1. antiparallel bilayer of WGe2N4 in AbBcBbA AcCbCcA stacking, sites lettered from the bottom, anions in capitals: optB86b-vdW (remark: not checked against measurements) ΔE relative to AbBcBbA BaAcAaB stacking 87.33 meV per unit cell, interlayer spacing d (between the facing atomic planes) 3.417 angstrom